Calculations on the decomposition of MoO(OH)Cl$_2$* into MoO$_2$Cl$_2$* and H* over the Mo/Si-terminated (110) facet of MoSi$_2$ in its tetragonal phase with RPBE//rev-vdW-DF2 (remark: this method puts whole depositions too far uphill) yield an energy change of the surface reaction, each species adsorbed on its own of 0.00 eV.

With optB88-vdW//rev-vdW-DF2, we obtain for the reaction SiH$_2$Cl$_2$* → SiH$_2$Cl* + Cl* on Si-terminated Mo$_3$Si(110) precovered with 8.9 Cl per nm² (periodic surface cell of 1.35 square nanometres) (remark: not checked against measurements; it may split as it lands; the layer rearranges into a higher form than its reference, and a lower one may exist) an energy change of the surface reaction, each species adsorbed on its own of 2.12 eV.

With r2SCAN+rVV10//rev-vdW-DF2, we obtain for the reaction Ni(Me-amd)2* + H* → Ni(Me-amd)* + HMe-amd* on Ni(111) (HMe-amd: N,N'-dimethylacetamidine, Me-amd: N,N'-dimethylacetamidinate) (remark: this method puts whole depositions too far uphill) an energy change of the surface reaction, each species adsorbed on its own of 0.49 eV.

Calculations on the reaction Ir(CH2CHCHCH2)(Cp)* + O* → Ir(cyclo[CCHCHCHCH])(CH2CHCHCH2)* + OH* on Ir(100) with r2SCAN+rVV10//rev-vdW-DF2 (remark: this method puts whole depositions too far uphill; an adsorbate's ring lies on the surface, and has nearly left its metal) yield an energy change of the surface reaction, each species adsorbed on its own of -4.62 eV.

Calculations on the reaction cyclo[CCCH2CHCCHCHCH]* → cyclo[CCCHCHCCHCHCH]* + H* on Rh(100) with r2SCAN+rVV10//rev-vdW-DF2 (remark: not checked against measurements) yield an energy change of the surface reaction, each species adsorbed on its own of -0.01 eV.

Calculations on the etch step *OH + *OH → *O + H2O(g) (H2O forming from OH and a neighbouring OH; once the site has reacted with 2 HF) on bare ($\bar{1}$11) surface of monoclinic HfO$_2$ (in-plane supercell area: 1.31 nm2) with ωB97M-V//r2SCAN+rVV10 (remark: not checked against measurements; the initial surface may have a lower form; the reference surface relaxed to a lower form) yield a surface reaction energy before product desorption of 1.26 eV.

With RPBE//r2SCAN+rVV10, we obtain for the etch step (*Si)SiF3 + Br(g) → *Si• + SiBrF3(g) (Br• breaking the last Si-Si back bond; once the site has reacted with 2 F2) on Si(100)-(2×1):F with one F on each dimer atom (in-plane supercell area: 1.18 nm2) (remark: not checked against measurements; its electronic state is in doubt; without the halogen atom's spin-orbit coupling) a reaction energy before product desorption, relative to the separated reactants of -2.17 eV.

With optB88-vdW//rev-vdW-DF2, we obtain for the reaction Al(N(CH3)2)2(Me-amd)* → Al(N(CH3)2)2* + Me-amd* on Al-terminated Ni2Al3(10-11) (Me-amd: N,N'-dimethylacetamidinate) (remark: this method puts whole depositions too far uphill) an energy change of the surface reaction, each species adsorbed on its own of -0.35 eV.

With optB88-vdW//rev-vdW-DF2, we obtain for the reaction Al(N(CH3)2)2(Me-amd)* → Al(N(CH3)2)(Me-amd)* + N(CH3)2* on Al/Cu-terminated η2-CuAl(001) (axes b < c < a) (Me-amd: N,N'-dimethylacetamidinate) (remark: this method puts whole depositions too far uphill) an energy change of the surface reaction, each species adsorbed on its own of -0.02 eV.

Calculations on the reaction CH3* + H* → CH4(g) (recombinative desorption) at two neighbouring rebonded atoms at a step's foot (Ge-CH3 and Ge-H) on otherwise bare Si(001)-2×1 surface with rebonded SB-type steps (4.73 nm² simulation cell) with r2SCAN+rVV10 (remark: not checked against measurements; a structure isn't fully relaxed; the steps were kept buckled, though a level form with spins is lower in some methods) yield a ΔE$_{rxn}$ (adsorbed products, before desorption) of 1.11 eV.

With optB88-vdW//rev-vdW-DF2, we obtain for the reaction SiH2I2* → SiH2I* + I* on Ni/Si-terminated NiSi(111) precovered with 1.9 acac per nm² (1.54 nm² cell, acac: acetylacetonate) (remark: not checked against measurements) an energy change of the surface reaction, each species adsorbed on its own of -1.17 eV.

Calculations on the etch step (*N)2(*NH)Ti(NH2) + HCl(g) → (*N)2(*NH)TiCl + NH3(g) (HCl replacing NH2; Ti in place of the reacting Si atom) on β-Si3N4(0001) with 6.0 NH2 and 6.0 NH per nm² (1.50 nm² cell) with HSE06-D3(BJ)//r2SCAN+rVV10 with a ωB97M-V cluster correction (remark: not checked against measurements) yield an overall reaction energy (isolated reactants to isolated products) of -1.29 eV, an energy of the adsorbed products relative to the separated reactants of -1.44 eV and an E$_{des}$ of the gaseous product of 0.14 eV.

With rev-vdW-DF2, we obtain for the reaction Zr(CH3O)* + H* → Zr* + CH3OH* on Al-terminated D023-ZrAl3(110) (remark: this method puts whole depositions too far uphill) an energy change of the surface reaction, each species adsorbed on its own of 1.79 eV.

With HSE06-D3(BJ)//r2SCAN+rVV10, we obtain for the etch step (*Ge)GeF3 + F2(g) → *GeF + GeF4(g) (F2 breaking the last Ge-Ge back bond; once the site has reacted with 2 HF) on Ge(111) with a single hydrogen atom chemisorbed on each first-layer germanium atom (lateral cell size: 1.25 nm²) (remark: not checked against measurements; may include the relief of strain in an etched pit) an overall reaction energy (isolated reactants to isolated products) of -5.57 eV.

Calculations on the reaction Cu(acac)2* → Cu(acac)* + acac* on Al-terminated θ-CuAl2(001) (acac: acetylacetonate) with optB88-vdW//rev-vdW-DF2 (remark: this method puts whole depositions too far uphill; the surface itself rearranges) yield an energy change of the surface reaction, each species adsorbed on its own of -1.62 eV.

Calculations on the reaction O-H* + HfCp(NMe2)3 → O-Hf(C5H5)(NMe2)2* + HNMe2 (first ligand exchange) on hydroxylated hexagonal La2O3(0001), with 10.0 OH per nm² (computational cell spanning 1.20 nm^2) with r2SCAN+rVV10 (remark: not checked against measurements) yield an overall reaction energy ΔE (isolated reactants → isolated products) of -1.68 eV, a reaction energy ΔE at the best site sampled, with reactants and products at infinite separation of -2.00 eV, a ΔE (separated reactants → adsorbed products, before desorption) of -1.95 eV and an energy of desorption of the volatile reaction product of 0.28 eV.